First-principles data

a-InGaZnO4 model prepared by cooling at 270 K/ps, H atom (of a hydroxyl; nearest O at 0.975 and 2.08 Å; its O has Zn at 2.00 Å (which has 5 O), Ga at 2.05 Å (6 O), In at 2.25 Å (6 O)) at interstitial H (charge -1; as a hydroxyl; nearest metals Zn at 2.5 Å, Ga at 2.8 Å, In at 2.9 Å, Zn at 3.0 Å and Ga at 3.1 Å) | LAK on r2SCAN geometries (remark: such values missed their lab check, which had only other elements; a learned potential made the glass; metals trap two of the electrons, and in HSE06 such forms are almost never as stable as charge +1; includes a lasting rearrangement of the glass) | quadrupole coupling C_Q of ²H: 0.267 MHz | field-gradient asymmetry η: 0.00